## MgHfAl2 [P4/mmm], neutral Mg vacancy, 32-atom cell
LDA results
near-Fermi-level density of states (DOS, window half-width ≈ 0.4 eV): 0.344 states/eV per atom

## Pb6Se5 [C2/m], Ga substituting for Pb (site 2 of 2), 1 in 18
HSE06 results
near-Fermi-level density of states (DOS, window half-width ≈ 0.4 eV): 0.170 states/eV per atom

## tetragonal LaCaBa [P4/nmm]
MS1 results
near-Fermi-level density of states (DOS, window half-width ≈ 0.4 eV): 1.427 states/eV per atom

## tetragonal AgPdSr₂ [P4/mmm], substitutional Mg impurity at the Sr site, 1 of 16 replaced
r2SCAN+SOC results
near-Fermi-level density of states (DOS, window half-width ≈ 0.4 eV): 0.445 states/eV per atom

## MgZn2-type Os₂Yb, neutral missing Os atom (12-fold site), 36 atoms/cell
HSE12 results
near-Fermi-level density of states (DOS, window half-width ≈ 0.4 eV): 0.728 states/eV per atom

## CoNi4Si10 [C2/m]
HSE06 results
near-Fermi-level density of states (DOS, window half-width ≈ 0.4 eV): 0.162 states/eV per atom

## orthorhombic Y₄C₅ [Pbam], substitutional Zr impurity at the Y site (5-fold site), 1 of 16 replaced
r2SCAN+SOC results
remark: doubtful: the cells may differ in a second way, such as a distortion that only some of them made, so their differences needn't come from the stated change
near-Fermi-level density of states (DOS, window half-width ≈ 0.4 eV): 0.289 states/eV per atom

## tetragonal Zn₂Rh₂Ba [I4/mmm]
HSE06 results
near-Fermi-level density of states (DOS, window half-width ≈ 0.4 eV): 0.284 states/eV per atom

## trigonal Pt₄SSe₇ [P3m1], neutral interstitial Li atom, 36 atoms/cell
rVV10 results
near-Fermi-level density of states (DOS, window half-width ≈ 0.4 eV): 0.322 states/eV per atom

## cubic GaCuPdHf [F4̄3m], substitutional Mo impurity at the Hf site, 1 of 8 replaced
LDA results
near-Fermi-level density of states (DOS, window half-width ≈ 0.4 eV): 0.340 states/eV per atom

## La2Rh4ZnGe3 [P-4m2], neutral La vacancy, 30-atom cell
BEEF-vdW results
near-Fermi-level density of states (DOS, window half-width ≈ 0.4 eV): 0.574 states/eV per atom

## trigonal W₄Ta₂CN₅ [P3m1]
HSE06 results
near-Fermi-level density of states (DOS, window half-width ≈ 0.4 eV): 0.288 states/eV per atom

## orthorhombic Nb₈As₃P₅ [Cmm2]
r2SCAN+SOC results
near-Fermi-level density of states (DOS, window half-width ≈ 0.4 eV): 0.244 states/eV per atom

## hexagonal GaZr₂N [P6₃/mmc], substitutional Hf impurity at the Zr site, 1 of 16 replaced
PBEsol results
near-Fermi-level density of states (DOS, window half-width ≈ 0.4 eV): 0.351 states/eV per atom

## hexagonal Ti₃Zr₃Ge₂P [P6̄2m]
r²SCAN results
near-Fermi-level density of states (DOS, window half-width ≈ 0.4 eV): 0.433 states/eV per atom

## orthorhombic Al₈CoLa₂ [Cmmm]
r2SCAN-L results
near-Fermi-level density of states (DOS, window half-width ≈ 0.4 eV): 0.353 states/eV per atom

## trigonal SnW₂NbS₈ [P3m1], neutral missing W atom (site 2 of 2), 36 atoms/cell
HSE12s+SOC results
near-Fermi-level density of states (DOS, window half-width ≈ 0.4 eV): 0.204 states/eV per atom

## HfZrO [P2/m]
PBEsol results
near-Fermi-level density of states (DOS, window half-width ≈ 0.4 eV): 0.336 states/eV per atom

## trigonal RhZr₆As₂ [P31m], neutral missing Zr atom (14-fold site), 27 atoms/cell
r2SCAN+D3(BJ) results
near-Fermi-level density of states (DOS, window half-width ≈ 0.4 eV): 0.748 states/eV per atom

## monoclinic Pd₁₁SiIn₄ [C2], long dopant–dopant distance
TM results
near-Fermi-level density of states (DOS, window half-width ≈ 0.4 eV): 0.414 states/eV per atom

## FeCo9 [P-6m2], C substituting for Co (site 2 of 5), 11.1% C
HISS results
near-Fermi-level density of states (DOS, window half-width ≈ 0.4 eV): 0.220 states/eV per atom
spin polarization near EF: -9.46 %
total magnetic moment per cell: 18.35 μ_B
max. atomic spin moment ms: 3.355 μ_B

## tetragonal GaCoV₂ [P4/mmm]
SOGGA11 results
near-Fermi-level density of states (DOS, window half-width ≈ 0.4 eV): 1.229 states/eV per atom

## orthorhombic Co₄Zr₃Ge₂Si₂ [Immm]
r²SCAN results
near-Fermi-level density of states (DOS, window half-width ≈ 0.4 eV): 0.634 states/eV per atom

## Sn2GeSi [P63mc], neutral Sn vacancy (next to 1 Ge and 3 Sn), 32-atom cell
r²SCAN results
near-Fermi-level density of states (DOS, window half-width ≈ 0.4 eV): 0.259 states/eV per atom